DFT results

Task: estimate the r²SCAN result for TiNb<sub>15</sub> in Pm-3m, no. 221.
Answer: elastic tensor component C<sub>11</sub> 241 GPa, elastic tensor component C<sub>12</sub> 132 GPa and elastic tensor component C<sub>44</sub> 12.9 GPa